DFT results

r²SCAN+U predicts that Fe4B6O13 (I-42m, No. 121) (temperature: 300) has a share of the heat-carrying phonons' scattering that is by four-phonon collisions at 300 K by the Boltzmann equation in r2SCAN+U of 7.9 % and a free path beyond which half of the heat is carried at 300 K by the Boltzmann equation in r2SCAN+U of 8.4 nm.
r²SCAN, intrinsic part, bands filled at 300 K gives PaGe (Fm-3m, No. 225) a spin Hall conductivity in r2SCAN of -226 ħ/e S/cm and a spin Hall conductivity in r2SCAN with the spin along its own flow of 0 ħ/e S/cm.
r²SCAN with the gap of HSE06, with independent particles gives TaMg2N3 (C2/c, No. 15) (gap: HSE06, wavelength: 193, period: 100, width: 30, height: 150) a film's refractive index n at 193 nm of 1.84 and a film's extinction coefficient k at 193 nm of 1.27.
r2SCAN predicts that Ti2Os4ZnSi (R-3m) has a density of 14.28 g/cm³, an energy above competing phases of 113 meV/atom, a cohesive energy of 6.41 eV/atom and a states at Fermi level of 0.46 per eV per atom.